[DFT-PBEsol] Sn3Ge3N8 in Pm: E_f = 0.07 eV atom⁻¹
[PET-OMAD-S (machine-learned potential)] CsCu4Se3 in P4/mmm: E_f = -0.37 eV atom⁻¹
[LAK] GeSiO4 in Pmma (remark: doubtful: it includes the strain energy of another functional's geometry): E_f = -2.32 eV atom⁻¹
[DFT-PBE] W2MoS9 in Cmmm: E_f = -0.06 eV atom⁻¹
[SevenNet-l3i5 (machine-learned potential)] La3YO6 in Pm: E_f = -3.44 eV atom⁻¹
[PET-OMat-S (machine-learned potential)] CaMg4Sc in P-6m2: E_f = -0.02 eV atom⁻¹
[WC] Cs2Se (cesium selenide) in Pnma, Pnma symmetry before optimization (remark: doubtful: it includes the strain energy of another functional's geometry): E_f = -1.09 eV atom⁻¹
[PBE+D3] Ca3SSe2 in P-6m2: E_f = -2.19 eV atom⁻¹